Simulation summary

tert-butylacetylene dicobalt hexacarbonyl on bare Pd(111), molecular adsorption, coverage 0.61 nm⁻² by vdW-DF2 (remark: partly dissociated, with a bond stretched by over 18%) → shortest bond length between an C atom of the adsorbate and an Pd atom of the surface 2.07 Å